Simulation summary

We ran PET-MAD (a learned potential, unrelaxed) on S for Si in plane 1 (site 3, with 2 Ti, 1 Ge and 2 Si as neighbours) at a contact of amorphous Ti0.62(Si,Ge)0.38 on Si0.5Ge0.5, sample 1 and found that its segregation energy from the bulk is -1.65 eV.
We ran BEEF-vdW (VASP) on O/Re(0001) at +7% strain and found that its O adsorption energy at 1/4 ML is -3.67 eV, its O adsorption energy from 1/4 to 1/2 ML is -3.58 eV, its change in work function at 1/4 ML is 0.01 eV and its upright O vibration at 1/4 ML is 452 cm⁻¹.